DFT results

| compound | space group | system | functional | remark | result |
|---|---|---|---|---|---|
| Pb2SeTe | Pmm2 | +2.4% uniaxial strain along [010] | DFT-r2SCAN | - | energy relative to the unstrained cell 5.816 meV/atom; uniaxial stress, positive in tension 2.262 GPa |
| RbLiBr2 | Immm | +0.75% uniaxial strain along [100] | r²SCAN+SOC | - | energy relative to the unstrained cell 0.128 meV/atom; uniaxial stress, positive in tension 0.174 GPa |
| orthorhombic Li2NbO6Ta | Amm2 | under biaxial strain of +0.5% in the (001) plane | DFT-PBEsol | - | energy relative to the unstrained cell 0.304 meV/atom; mean in-plane stress, positive in tension 0.691 GPa |
| InGa2AlSb4 | P-42m | +2% biaxial strain in the (001) plane, other dimensions held | DFT-r2SCAN | - | energy relative to the unstrained cell 8.433 meV/atom; mean in-plane stress, positive in tension 2.115 GPa |
| trigonal AlInN3Sc | P3m1 | -1.5% [1-100] uniaxial strain | DFT-r2SCAN | - | energy relative to the unstrained cell 2.806 meV/atom; uniaxial stress, positive in tension -5.396 GPa |
| tetragonal silicon ditelluride (SiTe2) | I-42d | +0.8% [001] uniaxial strain | PET-OMat-S (machine-learned potential) | - | energy relative to the unstrained cell 0.064 meV/atom; uniaxial stress, positive in tension 0.072 GPa |
| monoclinic AlCdCuS3 | Cm | under biaxial strain of -2% in the (001) plane | DFT-r2SCAN | - | energy relative to the unstrained cell 5.137 meV/atom; mean in-plane stress, positive in tension -2.028 GPa |
| tetragonal AlN2Sc | P4/mmm | under biaxial strain of +0.8% in the (001) plane | N12 | - | energy relative to the unstrained cell 1.649 meV/atom; mean in-plane stress, positive in tension 3.572 GPa |
| monoclinic C6GeSi3 | Cm | under biaxial strain of +0.75% in the (100) plane | DFT-r2SCAN | - | energy relative to the unstrained cell 1.743 meV/atom; mean in-plane stress, positive in tension 3.621 GPa |
| tetragonal Mg2NbPd3 | P4/mmm | under biaxial strain of +2% in the (100) plane | DFT-HSE06 | doubtful | energy relative to the unstrained cell 7.202 meV/atom |
| 33R-silicon carbide | - | under biaxial strain of +1.5% in the (0001) plane | SG4 | - | energy relative to the unstrained cell 8.367 meV/atom; mean in-plane stress, positive in tension 8.540 GPa |
| Al2CO | P-4m2 | +1% biaxial strain in the (001) plane | DFT (LDA) | - | energy relative to the unstrained cell 1.420 meV/atom; mean in-plane stress, positive in tension 2.173 GPa |
| orthorhombic barium disilicide | - | +0.5% [001] uniaxial strain | DFT-PBEsol | - | energy relative to the unstrained cell 0.112 meV/atom; uniaxial stress, positive in tension 0.259 GPa |
| Mg2HfTiN4 | P2/m | +1% uniaxial strain along [001] | DFT-r2SCAN | - | energy relative to the unstrained cell 1.385 meV/atom; uniaxial stress, positive in tension 4.405 GPa |
| rhombohedral BaCa3Ge8 | R32 | -3% [0001] uniaxial strain | HISS | - | energy relative to the unstrained cell 6.712 meV/atom; uniaxial stress, positive in tension -2.943 GPa |
| cubic lithium thioantimonate (Li3SbS4) | P-43m | under biaxial strain of +1% in the (001) plane | MACE-MPA-0 (machine-learned potential) | - | energy relative to the unstrained cell 0.579 meV/atom; mean in-plane stress, positive in tension 0.408 GPa |
| monoclinic AlB2GaP4 | Pm | ε_biax = -2.4% in the (100) plane, all other strains zero | DFT-r2SCAN | - | energy relative to the unstrained cell 18.13 meV/atom; mean in-plane stress, positive in tension -7.998 GPa |
| Bi2S2Te | C2/m | -0.75% uniaxial strain along [100] | r²SCAN+D3(BJ) | - | energy relative to the unstrained cell 0.298 meV/atom; uniaxial stress, positive in tension -0.441 GPa |
| RbK2H2F | I4/mmm | +0.75% biaxial strain in the (001) plane | MS1 | - | energy relative to the unstrained cell 0.209 meV/atom; mean in-plane stress, positive in tension 0.314 GPa |
| trigonal AgSSeY | P3m1 | under biaxial strain of +0.5% in the (0001) plane | DFT-r2SCAN | - | energy relative to the unstrained cell 0.391 meV/atom; mean in-plane stress, positive in tension 0.506 GPa |
| trigonal CdMg2O6Zn3 | P3m1 | under biaxial strain of +0.8% in the (10-10) plane | DFT-r2SCAN | - | energy relative to the unstrained cell 1.232 meV/atom; mean in-plane stress, positive in tension 2.408 GPa |
| orthorhombic tantalum pentoxide (Ta2O5) | Pmmn | -1.5% [010] uniaxial strain | GAM | - | energy relative to the unstrained cell 2.144 meV/atom; uniaxial stress, positive in tension -3.075 GPa |
| wurtzite cadmium sulfide | P63mc | +0.75% [0001]/[1-100] shear strain | vdW-DF-cx | - | energy relative to the unstrained cell 0.049 meV/atom; shear stress 0.087 GPa |
| Mg2ZnO3 | I4/mmm | -0.8% uniaxial strain along [001] | PET-OMat-S+D3(BJ) (machine-learned potential) | - | energy relative to the unstrained cell 0.428 meV/atom; uniaxial stress, positive in tension -1.840 GPa |
| rhombohedral CoNi3 | R-3m | under biaxial strain of +2.4% in the (0001) plane | EAM (force field) | - | energy relative to the unstrained cell 10.81 meV/atom; mean in-plane stress, positive in tension 6.372 GPa |
| orthorhombic GaN3Sc2 | Immm | under biaxial strain of +2.4% in the (001) plane | SG4 | - | energy relative to the unstrained cell 16.95 meV/atom; mean in-plane stress, positive in tension 10.51 GPa |
| Rb2SCl6 | Fm-3m | +1% uniaxial strain along [111], other dimensions held | PET-OMat-S (machine-learned potential) | - | energy relative to the unstrained cell 0.203 meV/atom; uniaxial stress, positive in tension 0.219 GPa |
| tetragonal Al3NP2 | P-4m2 | -1.5% [001] uniaxial strain | PET-MAD-S 1.6 (machine-learned potential) | - | energy relative to the unstrained cell 1.314 meV/atom; uniaxial stress, positive in tension -1.625 GPa |
| zircon-type lutetium phosphate | - | +3% [001] uniaxial strain | DFT-r2SCAN | - | energy relative to the unstrained cell 9.610 meV/atom; uniaxial stress, positive in tension 8.670 GPa |
| monoclinic In2NbO8Ta | P2 | under biaxial strain of -0.75% in the (010) plane | PET-OMAD-S (machine-learned potential) | - | energy relative to the unstrained cell 1.129 meV/atom; mean in-plane stress, positive in tension -1.993 GPa |
| trigonal HgMg3Se3Te | P3m1 | under biaxial strain of -2.4% in the (11-20) plane | DFT-r2SCAN | - | energy relative to the unstrained cell 6.238 meV/atom; mean in-plane stress, positive in tension -1.388 GPa |
| chalcopyrite AgAlS2 | I-42d | +2% uniaxial strain along [001] | DFT-PBEsol | - | energy relative to the unstrained cell 0.962 meV/atom; uniaxial stress, positive in tension 0.765 GPa |